According to HSE06 hybrid DFT, InAl2Co5 (#139) (remark: doubtful) has an energy of formation of -0.3 eV per atom.
According to rSCAN, In5NP4 (#160) (remark: doubtful: it includes the strain energy of another functional's geometry) has an energy of formation of -0.2 eV per atom.
According to rSCAN, PtSr3O4 (#139) (remark: doubtful: it includes the strain energy of another functional's geometry) has an energy of formation of -2.3 eV per atom.
At the r2SCAN meta-GGA level, CaPtN (P42/mmc) shows an energy of formation of -0.8 eV per atom.
At the RPA@r²SCAN level, AlB3P3As (#6) shows an energy of formation of -0.3 eV per atom.
According to r²SCAN+SOC, AgCu3Au4Sc4 (#107) has an energy of formation of -0.6 eV per atom.
At the RPA@r²SCAN level, Ni3ZnSi2 (P6/mmm) shows an energy of formation of -0.3 eV per atom.
At the DFT (PBEsol) level, GaRhHfMg (#216) shows an energy of formation of -0.5 eV per atom.
At the r²SCAN+rVV10 level, GaNi2Pd (#123) shows an energy of formation of -0.3 eV per atom.
At the rVV10 level, NiAsTe (P3m1) shows an energy of formation of -0.1 eV per atom.
At the rSCAN level, Sn3HgPb2Se6 (#12) (remark: doubtful: it includes the strain energy of another functional's geometry) shows an energy of formation of -0.5 eV per atom.
At the PET-OMAD-S (machine-learned potential) level, InAl2Sn (Fm-3m) shows an energy of formation of 0.2 eV per atom.
According to HSE06 hybrid DFT, FrInTe2 (P63/mmc) has an energy of formation of -0.7 eV per atom.
According to HSE06 hybrid DFT, GaNa2F5 (#123) has an energy of formation of -2.8 eV per atom.
At the r2SCAN meta-GGA level, TaNb2Os3Rh6 (C2/m) shows an energy of formation of -0.4 eV per atom.
According to MS-B86bl, AuLaCa2Ba (#123) (remark: doubtful: it includes the strain energy of another functional's geometry) has an energy of formation of -0.3 eV per atom.
At the RPA@r²SCAN level, KNaTe (#216) shows an energy of formation of -1.1 eV per atom.
According to optB88-vdW, Bi3SbSe6 (R3m) has an energy of formation of -0.3 eV per atom.
According to PET-OMat-S (machine-learned potential), Ca2Mn2Rh2As3P (C2) has an energy of formation of -0.7 eV per atom.
According to DFT (PBEsol), Cu2Sr3BaO4Se2 (#107) has an energy of formation of -1.9 eV per atom.
At the DFT (PBEsol) level, Sn7C3 (Imm2) shows an energy of formation of 0.6 eV per atom.
At the WC level, CdZnLa2Cs2S6 (#38) (remark: doubtful: it includes the strain energy of another functional's geometry) shows an energy of formation of -1.7 eV per atom.
At the r2SCAN meta-GGA level, Pb2Se3S (Pm) shows an energy of formation of -0.4 eV per atom.
According to vdW-DF3-opt1, CuPt8 (#139) has an energy of formation of 0.0 eV per atom.